β-Si3N4 in P63/m, O on N's site next to P on Si's site, charge -1, spin 1/2, on the N site with 3 Si at a mean 1.73 Å, about C1 symmetry, nucleus: N with 2 Si at 1.73 to 1.74 Å and 1 P at 1.76 Å, 1.76 Å from the atom with the most spin
functional: PBEsol on HSE06 geometries
remark: this charge is never the stable one
a_iso(¹⁴N): -0.49 MHz
b(¹⁴N) in A∥ = a + 2b: 2.36 MHz
C_Q(¹⁴N): -2.63 MHz
net unpaired spin inside the atomic Voronoi polyhedron: 0.056 electrons